According to DFT (r2SCAN), MnMo3Nb6 (P2_1/m) has an average atomic basin volume of niobium from Bader analysis of 16.1 Å^3, an average atomic basin volume of molybdenum from Bader analysis of 18.5 Å^3 and an average atomic basin volume of manganese from Bader analysis of 15.5 Å^3.
According to DFT (r2SCAN), AlBaGaPd (R3m) has a NN Pd–Al separation of 2.55 angstrom, a NN Pd–Ga separation of 2.59 angstrom and a NN Ba–Ga separation of 3.52 angstrom.
At the DFT (r2SCAN) level, Cs2Ca2P6O18·2H2O (P2_1/c) shows a 2p-projected electron count per O site in the occupied bands of 5.1 and a centroid of the occupied O 2p PDOS (E_VBM = 0) of -2.57 eV.
According to r2SCAN+rVV10, Au3CuTe2 (R-3m) has a single-crystal elastic constant C11 of 46.4 GPa, a single-crystal elastic constant C12 of 29.8 GPa, a single-crystal elastic constant C13 of 26.6 GPa, a single-crystal elastic constant C33 of 75.4 GPa, a single-crystal elastic constant C44 of 3.4 GPa and a single-crystal elastic constant C14 of 5.8 GPa.